Calculated properties

Calculations on SnPd4Te5Se5 [P3m1] (-0.75% uniaxial strain along [1-100]) with rev-vdW-DF2 yield a mean density of states in a window of roughly ±0.4 eV centred on E_F of 0.497 states/eV per atom, a ΔE vs. the undeformed cell of 0.281 meV per atom and a uniaxial tensile stress (negative in compression) of -0.455 GPa.
With RPBE, we obtain for Mg₃ZnO₄ [No. 44] (+2% uniaxial deformation along [100]) a calculated E_gap of 2.52 eV.
Calculations on FeIr₃ [No. 221] with revPBE (remark: not the ground state) yield a K_0 of 274 GPa.
Calculations on KLi2AsO4 [I-42m] with PBEsol yield a formation energy of -1.87 eV per atom.
Calculations on GaFe3O6 [R3] with SevenNet-0 (machine-learned potential) yield a C44 of 62.69 GPa, a Poisson's ratio ν_H in the Hill approximation of 0.307, a longitudinal sound speed in the polycrystalline material of 6.739 km/s, a transverse sound velocity v_t of the polycrystalline aggregate of 3.556 km/s and a θ_D from the mean sound velocity of 540.9 K.
With PBEsol, we obtain for Hf₂TiGeO₈ [No. 8] (+0.5% (001) biaxial strain) a calculated minimum direct energy gap of 3.085 eV.
With PBEsol+D3, we obtain for Sb₄S₃Se₃ [No. 26] (+3.6% uniaxial deformation along [001]) a m_h* (harmonic average over directions) of 0.584 m_0.
With AM05, we obtain for γ′-Fe₄C [No. 221] (+1.6% uniaxial deformation along [110]) a mean density of states in a window of roughly ±0.2 eV centred on E_F of 1.022 states/eV per atom, a spin polarisation of the electronic states near the Fermi level of -74.06 % and a maximum atom-resolved spin moment of 3.036 μB.
With LDA, we obtain for ZrHfO₄ [No. 65] a one-third of the trace of the high-frequency dielectric tensor of 4.890 and a zero-frequency electronic refractive index (directional average) of 2.211.
With r2SCAN, we obtain for zinc-blende InP [F-43m] a lattice constant a of 5.905 Å, a D_calc of 4.703 g/cc, a ⟨d_NN⟩ of 2.557 Å, a shortest P–neighbor distance in the first coordination shell of 2.557 Å and a maximum first-shell bond length around phosphorus of 2.557 Å. Measurements on it find a = 5.87 Å (cubic, single crystal) and a density of 4.787 g/cm³ (300 K).
With r²SCAN+D3(BJ), we obtain for H₂SeO₃ [No. 1] (remark: doubtful) a m_h* (harmonic average over directions) of 2.636 m_0.
Calculations on a sheet of Bi2Br2ClI3 with HSEsol (remark: doubtful) yield a CBM depth below vacuum of 4.03 eV.